Computed values

With r²SCAN+rVV10, we obtain for the reaction Si-F + H2S → Si-SH + HF of one molecule with one Si-F bond in FSG dielectric (SiOF) with [F] = 7 at.% (Si36F8O68) (lowest located in a site search for this bond type) (remark: barely checked against measurements; the glass is a bond-switching model; probably about 0.2 eV too low, to judge by coupled cluster on molecules) an E(TS) − E(free molecule) − E(empty glass) of 1.46 eV. Calculations on an O atom (neighbours Ga at 1.85 Å (which has 4 O), Zn at 1.93 Å (4 O), Zn at 2.09 Å (3 O), Zn at 2.13 Å (3 O); 3.22 Å from the defect) at an O vacancy (charge 0; the missing O was bonded to 1 Ga and 3 Zn; nearest metals Zn at 1.5 Å, Zn at 1.6 Å, Zn at 1.9 Å, Ga at 1.9 Å and Zn at 3.7 Å) in Ga-Zn-O in the amorphous phase (Ga:Zn at. ratio 1:1) with r²SCAN (remark: not checked against measurements; a learned potential made the glass; with the core hole its sign may differ) yield an O 1s binding energy shift without final-state effects, relative to the O average in the defect-free film of -0.31 eV and an O 1s binding energy shift in the initial-state approximation, relative to the same atom without the defect of 0.39 eV. Calculations on Zn_Si in beta-carborundum (3C polytype, charge +1, spin 3/2, about Td symmetry, nucleus: Si with 4 C at 1.88 to 1.89 Å, 4.64 Å from the atom with the most spin, mean of 12 alike) with DD-PBE0 on HSE06 geometries yield a local spin population from Voronoi analysis of 0.004 electrons. With DD-PBE0 on HSE06 geometries, we obtain for Zr_Ga in gallium monophosphide (GaP) (charge -1, spin 1, about Td symmetry, nucleus: Ga with 4 P at 2.35 to 2.36 Å, 7.72 Å from the atom with the most spin, mean of 12 alike) (remark: a mean over unlike nuclei or directions; the isotropic part lacks core polarization) an isotropic hyperfine parameter a(⁶⁹Ga) of 5.40 MHz and a ⁶⁹Ga anisotropic hyperfine parameter b (A∥ = a + 2b) of 0.18 MHz. With transition-state theory with Eckart tunneling on r²SCAN-D4//ωB97X-D3(BJ), we obtain for the gas-phase silylation Hf(N(CH3)2)3Cp + Si2H6 → Hf(N(CH3)2)2(SiH3)Cp + SiH3N(CH3)2 (remark: not checked against measurements) a log10(k_∞/cm³ molecule⁻¹ s⁻¹) at 100 °C of -30.0, a log10(k_∞/cm³ molecule⁻¹ s⁻¹) at 200 °C of -27.3, a log10(k_∞/cm³ molecule⁻¹ s⁻¹) at 300 °C of -25.5 and a log10(k_∞/cm³ molecule⁻¹ s⁻¹) at 400 °C of -24.2. With PBE0-D3(BJ)//ωB97X-D3(BJ), we obtain for RhH(CO)3 + H2S → RhH2(SH)(CO)3 (gas phase, oxidative addition) (remark: the same calculation in ωB97M-V missed its lab check on transition metals' reaction enthalpies; the path may end in a higher isomer of the product) a ΔH_rxn at 298 K of -10.2 kJ/mol. With HSE06, we obtain for C on Si's site next to S on Si's site in diamond cubic Si (space group Fd-3m) (in its lowest form at each charge) a change in defect formation energy at -1.5% volumetric strain under hydrostatic deformation, charge state 0 of -177 meV, a change in defect formation energy at +1.5% volumetric strain under hydrostatic deformation, charge state 0 of 167 meV, a strain-induced change in formation energy of the defect in charge state 0, most favourable orientation, (001) biaxial strain of -2% of -326 meV, a strain-induced change in formation energy of the defect in charge state 0, most favourable orientation, (001) biaxial strain of +2% of 253 meV, a ΔE_form (-1% strain, uniaxial stress ∥ [110], q = 0, most stable orientation) of -150 meV and a ΔE_form (+1% strain, uniaxial stress ∥ [110], q = 0, most stable orientation) of -18 meV. Calculations on the Ge(HPO4)(H2PO4)(OH)3(H2O)²⁻ ion in water solution (octahedral, singlet, ligand bound by 2 phosphoryl O, protonated at phosphoryl O ×3; ligand, in any protonation state: phosphate) with ωB97M-V/SMD//B3LYP-D4 with no outer waters yield a partial charge on Ge from IAO population analysis of 1.68 e, a net charge on the HPO4 ligand from IAO population analysis of -1.35 e, a net charge on the H2PO4 ligand from IAO population analysis of -0.92 e, an IAO charge per coordinated OH group (avg.) of -0.51 e, an IAO charge on the water ligand of 0.11 e and a highest IAO charge on any H atom of 0.426 e. Calculations on the adsorbed Al atom on suspended monolayer GeS with the puckered, black-phosphorus-like structure with HSE06 (remark: the same atoms are lower as another defect; such sites, shapes and spins missed their lab check) yield an Al height above the top atomic layer in charge state +1 of 1.61 Å, a Bader charge on Al (q = +1) of 0.82 e, an overall spin moment when the charge is 0 of 1 μB, a nearest-neighbour Al–S distance in charge state 0 of 2.43 Å, an Al height above the top atomic layer in charge state 0 of 1.38 Å and a Bader charge on Al (q = 0) of 0.98 e. Calculations on Mo in place of one Si atom 2.3 Å below the Mo/Si-terminated tetragonal MoSi2(110) surface with r²SCAN+rVV10 on rescaled rev-vdW-DF2 geometries (remark: the same calculation in rev-vdW-DF2 missed its lab check on pure metals) yield an E_sub (Mo replacing Si, solid Mo and Si as references) of 2.49 eV and an E_seg (vs. equivalent site 4.5 Å deep, negative when this site is preferred) of -0.82 eV. With GGA-PBEsol, we obtain for a single adatom of Cu at a step of type A (square microfacet) on Mg(0001) (remark: the adatom is metastable, as it's lower once it enters or rearranges the surface) an E(step foot) − E(terrace) of -0.839 eV. Calculations on the decomposition of adsorbed SiCl4 to adsorbed SiCl3 and adsorbed Cl on silicon-terminated tetragonal WSi2(112) with 4.8 preadsorbed chlorine atoms per square nanometer (in-plane cell area 1.24 nm²) with RPBE//rev-vdW-DF2 (remark: the barrier may be too high, as the path starts above the reactants' lowest state; the surface itself rearranges; the layer rearranges into a higher form than its reference, and a lower one may exist; the clean surface's value is doubtful) yield a TS energy shift, covered minus clean surface, gas-referenced of 2.18 eV. Calculations on SiH2I2* → SiHI2* + H* on I-precovered Ni/Si-terminated NiSi(111) (5.2 I/nm²) (in-plane cell area 1.16 nm²) with optB88-vdW//rev-vdW-DF2 (remark: the same calculation in rev-vdW-DF2 missed its lab check on clean surfaces' barriers; the layer rearranges into a higher form than its reference, and a lower one may exist; an adsorbed state may be short-lived) yield a reverse activation energy relative to the separately adsorbed products of 0.62 eV. With RPBE on r²SCAN geometries, we obtain for the Te primary knock-on atom (PKA) in diantimony tritelluride (Sb2Te3) (tetradymite structure, site with 3 Sb neighbours, 140 atoms, T = 0 K, r2SCAN+rVV10 lattice, knock-on along [0.68 -1 0.32 0.05] at 28° to the closest bond direction, path passing 1.2 Å from the Te atom 4.1 Å ahead, one run, E_PKA = 18.8 eV) (remark: not checked against measurements) a trajectory's peak potential energy above that of the defect-free crystal of 11.46 eV. With RPBE//rev-vdW-DF2, we obtain for adsorbed AlH(CH3)2 splitting into adsorbed AlH(CH3) and adsorbed CH3 on the Al-terminated (100) facet of RuAl, precovered with 6.5 CH3 nm⁻² (in-plane cell area 1.07 nm²) (remark: the layer rearranges into a higher form than its reference, and a lower one may exist; the reactant is unbound in this method, so this means little) a transition-state energy relative to the adsorbed reactant of 1.06 eV. With r²SCAN+rVV10, we obtain for initially bare tetragonal SrTiO3(001), SrO-ended, after replacing 2.5 O per nm² by S (surface area of 1.21 nm² per cell) (remark: from a provisional projection) an avg. S–Ti ICOHP, added S bonded to 4 Sr and 1 Ti of -1.83 eV, a mean ICOBI bond order per S–Ti bond for added S bonded to 4 Sr and 1 Ti of 0.39, a mean Sr–S ICOHP for added S bonded to 4 Sr and 1 Ti of -1.18 eV and a mean sulfur–strontium bond order ICOBI for newly added sulfur bonded to 4 strontium and 1 titanium of 0.19.